Mg substituting for Hf in a stack of a-HfO₂ and a-SiO₂ between TiN(001) electrodes, with 1.7 extra O per nm², 2.5 Å from the outer electrode plane, interface 1 (a-HfO₂), nearest neighbours 1 N + 6 O, 8.6×10¹³ per cm²; PBEsol (remark: one site in one model; only its sign was checked against measurements); shift of the metal/oxide barrier for electrons (positive toward higher effective work function): 0.26 eV
Si on Ti's site in a stack of amorphous Al₂O₃ between TiN(001) electrodes with 5.2 more O per nm², mixed N/O site (5 N, 1 O), 1.0 Å from the electrode's outermost plane at interface 1, 8.6×10¹³ cm⁻²; LAK (remark: one site in one model; the defect moves or rebonds away from this site; another form of the defect shifts it differently; only its sign was checked against measurements); shift of the metal/oxide barrier for electrons (positive toward higher effective work function): -0.25 eV
H_i in a supercell of a-SiO₂ between TaN(001) electrode slabs with an added 4.0 O per nm², N = 8.0×10¹³ cm⁻², inside the electrode at 3.2 Å from interface 1; LAK (remark: one site in one model; only its sign was checked against measurements); shift of the metal/oxide barrier for electrons (positive toward higher effective work function): -0.08 eV
C_N substitutional defect in the TiN(001)/m-HfO₂(010)/TiN(001) heterostructure with 7.5 O/nm² in excess, at interface 1, in the electrode monolayer next to the oxide, with 5 Ti–defect bonds, 9.4×10¹³ cm⁻²; HSE06 (remark: one site in one model; only its sign was checked against measurements); shift of the metal/oxide barrier for electrons (positive toward higher effective work function): 0.07 eV
substitutional Ti on the Hf site in the Mo(110)/m-HfO₂(010)/Mo(110) metal–insulator–metal stack, mixed Mo/O site (1 Mo, 5 O), 2.6 Å from the electrode's outermost plane at interface 1, 9.4×10¹³ cm⁻²; PBEsol (remark: one site in one model; only its sign was checked against measurements); shift of the metal/oxide barrier for electrons (positive toward higher effective work function): 0.07 eV
Si on Ta's site in a stack of amorphous Ta₂O₅ between TiN(001) electrodes with 5.2 more O per nm², mixed N/O site (1 N, 6 O), 2.7 Å from the electrode's outermost plane at interface 1, 8.6×10¹³ cm⁻²; r2SCAN (remark: one site in one model; only its sign was checked against measurements); shift of the metal/oxide barrier for electrons (positive toward higher effective work function): -0.16 eV